Calculated properties

Q: What does r²SCAN give for an O vacancy with 2 Al in place of Hf and Zr beside it near the interface of orthorhombic Hf0.5Zr0.5O2(100) on amorphous SiO2 (0.3 Å beyond interface 1, inside orthorhombic Hf0.5Zr0.5O2) (remark: one site in one model; one charge is only metastable; the same calculation in HSE06 missed its lab check)?
A: The transition level above valence band of orthorhombic Hf0.5Zr0.5O2 (0/-1) is 4.79 eV.

Task: estimate the TASK result for interstitial H near the orthorhombic Hf0.5Zr0.5O2(100)/amorphous Al2O3 interface (depth of 2.5 Å in amorphous Al2O3 from interface 2, 1 O neighbor(s) in charge state +1, 2 Al neighbor(s) in charge state -1) (remark: one site in one model; the same calculation in HSE06 missed its lab check).
Answer: transition level above valence band of orthorhombic Hf0.5Zr0.5O2 (+1/-1) 3.22 eV